DFT results

r²SCAN run on orthorhombic GaCuTiGe (Pmmm, no. 47), H interstitial finished: binding energy of an extra hydrogen atom to the host lattice = -0.77 eV, excess volume of the cell with one added H atom over the pristine cell = 4.7 Å^3, change in total magnetic moment of the cell on adding one H atom = 0.00 μ_B
r²SCAN run on orthorhombic Ir₂Mo (Pnma, no. 62), H interstitial finished: binding energy of an extra hydrogen atom to the host lattice = -0.65 eV, excess volume of the cell with one added H atom over the pristine cell = 2.1 Å^3, change in total magnetic moment of the cell on adding one H atom = 0.00 μ_B